NbSn2Se6 (C2/m) by r2SCAN+rVV10 → calculated energy gap 0.0 eV